First-principles data

Cu2WBr6, free-standing 2D crystal | LDA | work function: 5.15 eV
ZrTiS2Se2, sheet, +2% uniaxial strain along a shortest lattice vector | PBEsol | work function: 5.46 eV
TiSn$_2$S$_3$Se$_3$, 2D sheet, uniaxial ε = -0.5% along the shortest lattice translation | PBEsol (remark: doubtful) | work function: 5.91 eV
SnSeTe, sheet | PBEsol (remark: doubtful) | work function: 5.28 eV
ZrSnS2Se2, sheet | PBE (remark: doubtful) | work function: 5.92 eV
Ge$_3$S$_2$Te$_3$Se, 2D sheet, lattice parameters set to Sn$_3$S$_2$Te$_3$Se values | LDA (remark: doubtful) | work function: 5.59 eV
WNbS2Te2, sheet | PBE (remark: doubtful) | work function: 4.67 eV
C, sheet, -1.2% biaxial strain in its plane | HSE06 (remark: doubtful) | work function: 4.19 eV
TaMoS$_4$, 2D sheet | PBE | work function: 5.95 eV
TiOCl, 2D sheet, biaxially strained in plane by -2.4% | PBEsol | work function: 5.12 eV
MoPtS$_4$, 2D sheet | PBE | work function: 5.21 eV
Ga$_2$SeTe$_2$, 2D sheet | PBE | work function: 5.11 eV
ZrVP$_2$Cl$_2$, 2D sheet | LDA (remark: doubtful) | work function: 5.16 eV
CrSbS3, sheet, -1.2% biaxial strain in its plane | PBEsol (remark: doubtful) | work function: 5.11 eV
In2Te3, sheet | r2SCAN+SOC | work function: 5.54 eV
GeSe$_2$, 2D sheet | PBEsol | work function: 5.72 eV